Computed values

| crystal | space group | theory | remark | ω_max(Γ) [cm⁻¹] |
|---|---|---|---|---|
| Os2Ge3 | Pbcn | r²SCAN+rVV10 | without LO-TO splitting | 324 |